Within DFT-r2SCAN, Ba2Cu3O4Br2 (I4/mmm, #139) is found to have a formation energy of -1.67 eV/atom.
Ti2Cu5In (R-3m, #166) was studied in DFT-r2SCAN, where its formation energy equals -0.11 eV/atom.
Within DFT-r2SCAN, Pd2Cu3Zn2 (R-3m) is found to have a magnetic moment of 0.00 μB/atom.
Mn2IBrCl2 (R3m, #160) was studied in r2SCAN+U+rVV10, where its theoretical band gap equals 2.44 eV.
NiCr2S2Cl4 (P-1) was studied in r2SCAN+rVV10 (remark: the magnetic order is undecided), where its magnetic moment equals 0.44 μB/atom.
Within HSEsol, Na3Nb3Se2S4 (P-62m, #189) is found to have a magnetic moment of 0.00 μB/atom.
RbBi2ClF6 (P-3m1, #164) was studied in DFT-HSE06, where its volume equals 17.4 Å³/atom.
Within DFT-HSE06, double perovskite NaBa2OsO6 is found to have a theoretical band gap of 0.85 eV.
Within r2SCAN+rVV10, Pb2ZrO4 (I4/mmm) is found to have a density of 8.52 g/cm³ and a cohesive energy of 5.63 eV/atom.
K4PbO4 (P-42_1c, #114) was studied in DFT-HSE06, where its theoretical least direct gap equals 3.18 eV.
Within DFT-HSE06, α-CdCrO4 is found to have a theoretical least direct gap of 3.54 eV.
CoCrO4 (Cmcm, #63) was studied in DFT-r2SCAN, where its largest altermagnetic splitting equals 0.08 eV, its mean altermagnetic splitting equals 0.020 eV and its lead of the best altermagnetic order over the best other equals -1.4 meV per magnetic atom.